{"formula": "gaseous MgCp(OSiMe3)", "case": "name: (cyclopentadienyl)(trimethylsiloxo)magnesium", "xc": "ωB97M-V//ωB97X-D3(BJ)", "magnesium 3s content of the orbital containing the added electron in the relaxed negative ion [%]": 64, "proportion of the added electron's orbital lying outside the occupied shells of the free atoms at the optimized anion geometry [%]": 27, "r_rms (added-electron orbital, anion at its optimized geometry) [Å]": 2.6}